We ran r²SCAN+rVV10 on r²SCAN geometries on cleavage through a sheet of Sn on Ge sites in the (111) plane of germanium (space group Fd-3m, cubic) (tin sheet concentration 1.79/nm², equivalent to 1 in every 4 primitive planar cells, neutral supercell, split at an interlayer distance of 2.46 Å) (remark: not checked against measurements) and found that its W_sep(with Sn) − W_sep(pure) per Sn atom for rigid cleavage is -0.20 eV, its ideal cleavage strength (rigid separation, estimated at the opening where the r2SCAN stress peaks) is 17.2 GPa and its relative change in peak traction compared with the pure crystal, estimated at the r2SCAN peak opening is -1.5 %.